Calculated properties

formula  symmetry  case  functional  remark  result
Ti3MoGa2  No. 123  -  HSEsol  -  near-Fermi-level density of states (DOS, window half-width ≈ 0.2 eV) 0.366 states/eV per atom
CaPdBi  -  (110) film, about 7 Å thick, with Y for the outermost Ca  HSE  doubtful  near-Fermi-level density of states (DOS, window half-width ≈ 0.2 eV) 0.558 states/eV per atom
Mo3Cr  P4/mmm  -  HISS  doubtful  near-Fermi-level density of states (DOS, window half-width ≈ 0.2 eV) 0.259 states/eV per atom
CaIr2RhAl4  No. 166  (10-10) facet, 3.6 Å film  r²SCAN  doubtful  near-Fermi-level density of states (DOS, window half-width ≈ 0.2 eV) 0.414 states/eV per atom
La4YSe5  No. 87  (001) facet, 9.0 Å film  GGA-PBEsol  doubtful  near-Fermi-level density of states (DOS, window half-width ≈ 0.2 eV) 0.513 states/eV per atom
Hf6Sn2Ge  -  (10-10) film, about 13 Å thick (on the ordered crystal's own axes)  HISS  -  near-Fermi-level density of states (DOS, window half-width ≈ 0.2 eV) 0.433 states/eV per atom
MoVSeTe3  C2/m  sheet, 4 layers  r2SCAN+rVV10  -  near-Fermi-level density of states (DOS, window half-width ≈ 0.2 eV) 0.603 states/eV per atom
Mn4GaC2As  P-6m2  (11-20) surface, 5.8 Å film  HSE  -  near-Fermi-level density of states (DOS, window half-width ≈ 0.2 eV) 0.298 states/eV per atom; spin polarisation of the electronic states near the Fermi level -13.22 %; maximum spin magnetic moment on a single atom 3.172 μ_B
YPt2In  -  (010) film, about 9 Å thick (on the ordered crystal's own axes)  r²SCAN  -  near-Fermi-level density of states (DOS, window half-width ≈ 0.2 eV) 0.431 states/eV per atom
HfZrSbAs  P-6m2  -  r²SCAN  -  near-Fermi-level density of states (DOS, window half-width ≈ 0.2 eV) 0.264 states/eV per atom
Co3Ag3Cu  No. 160  (11-20) facet, 4.0 Å film  GGA-PBEsol  -  near-Fermi-level density of states (DOS, window half-width ≈ 0.2 eV) 0.739 states/eV per atom; maximum spin magnetic moment on a single atom 1.922 μ_B
Fe4Ir  I4/m  -  HSE  -  near-Fermi-level density of states (DOS, window half-width ≈ 0.2 eV) 0.359 states/eV per atom; spin polarisation of the electronic states near the Fermi level -44.19 %; maximum spin magnetic moment on a single atom 3.077 μ_B
Ge3O4  -  (010) film, about 12 Å thick, with Se for the outermost O  vdW-DF-C09  -  near-Fermi-level density of states (DOS, window half-width ≈ 0.2 eV) 0.076 states/eV per atom
ScRhSi3  No. 65  (100) facet, 7.8 Å film  GGA-PBEsol  -  near-Fermi-level density of states (DOS, window half-width ≈ 0.2 eV) 0.501 states/eV per atom
orthorhombic Np  -  (001) facet, 3.5 Å film  r2SCAN+SOC  -  near-Fermi-level density of states (DOS, window half-width ≈ 0.2 eV) 4.124 states/eV per atom
Zr2In  C2/m  (100) surface, 11.5 Å film  HSE03  -  near-Fermi-level density of states (DOS, window half-width ≈ 0.2 eV) 0.650 states/eV per atom
Ti3Cu2Al4  No. 12  (010) facet, 6.4 Å film  HSE  -  near-Fermi-level density of states (DOS, window half-width ≈ 0.2 eV) 0.555 states/eV per atom
NiAu  No. 129  (001) facet, 20.8 Å film  optPBE-vdW  -  near-Fermi-level density of states (DOS, window half-width ≈ 0.2 eV) 1.028 states/eV per atom; spin polarisation of the electronic states near the Fermi level -59.62 %; maximum spin magnetic moment on a single atom 0.504 μ_B
La3Fe2B2N3  No. 139  (100) facet, 7.3 Å film  r²SCAN  -  near-Fermi-level density of states (DOS, window half-width ≈ 0.2 eV) 0.332 states/eV per atom; spin polarisation of the electronic states near the Fermi level 5.43 %; maximum spin magnetic moment on a single atom 2.702 μ_B
Mg3La3Ir2Au  No. 189  -  vdW-DF-cx  -  near-Fermi-level density of states (DOS, window half-width ≈ 0.2 eV) 0.699 states/eV per atom
Ti2VMo2  No. 166  (0001) facet, 18.0 Å film  HSE  -  near-Fermi-level density of states (DOS, window half-width ≈ 0.2 eV) 0.826 states/eV per atom
Ca3Pd2As4  C2/m  -  r²SCAN  -  near-Fermi-level density of states (DOS, window half-width ≈ 0.2 eV) 0.318 states/eV per atom
ZrPdIn2  No. 63  (110) facet, 8.1 Å film  r²SCAN  -  near-Fermi-level density of states (DOS, window half-width ≈ 0.2 eV) 0.496 states/eV per atom
BaSrPt2Ga2  No. 164  (11-20) facet, 6.5 Å film  HSE  -  near-Fermi-level density of states (DOS, window half-width ≈ 0.2 eV) 0.385 states/eV per atom
WMoSi2  No. 99  -  GGA-PBEsol  -  near-Fermi-level density of states (DOS, window half-width ≈ 0.2 eV) 0.311 states/eV per atom; Fermi-surface average of vF 4.392 10⁵ m/s; G_Hill 163.1 GPa; modulus of elasticity (Hill average) 400.4 GPa; C11 378.0 GPa; C12 169.6 GPa
TiZn  P4/mmm  (101) surface, 18.0 Å film  GGA-PBEsol  -  near-Fermi-level density of states (DOS, window half-width ≈ 0.2 eV) 1.197 states/eV per atom
CaLaAuZn  No. 216  -  r2SCAN+SOC  -  near-Fermi-level density of states (DOS, window half-width ≈ 0.2 eV) 0.628 states/eV per atom; Fermi-surface average of vF 4.091 10⁵ m/s
Fe2CoPt2Ni  No. 99  (110) facet, 7.5 Å film  r²SCAN  -  near-Fermi-level density of states (DOS, window half-width ≈ 0.2 eV) 0.824 states/eV per atom; maximum spin magnetic moment on a single atom 3.427 μ_B
HfTa2Al2  P4/mbm  -  HISS  -  near-Fermi-level density of states (DOS, window half-width ≈ 0.2 eV) 0.353 states/eV per atom
Rh6NiAl5  Cmmm  (010) surface, 18.8 Å film  GGA-PBEsol  -  near-Fermi-level density of states (DOS, window half-width ≈ 0.2 eV) 0.666 states/eV per atom; spin polarisation of the electronic states near the Fermi level -35.18 %; maximum spin magnetic moment on a single atom 0.617 μ_B
CrP4  C2/c  -  DFT-LDA  -  near-Fermi-level density of states (DOS, window half-width ≈ 0.2 eV) 0.195 states/eV per atom
V2IrC  No. 194  (11-20) facet, 4.2 Å film  HSE  -  near-Fermi-level density of states (DOS, window half-width ≈ 0.2 eV) 0.520 states/eV per atom